Computed values

CaPd₂CuH in P4/mmm; DFT (PBE); magnetic moment per atom: 0.0 μ_B/atom